Simulation summary

La₃Ni₃Si₇ (#38) | r2SCAN meta-GGA | formation energy -0.8 eV/atom
Sc3HfTe4 (P-3m1) | r2SCAN meta-GGA | formation energy -1.1 eV/atom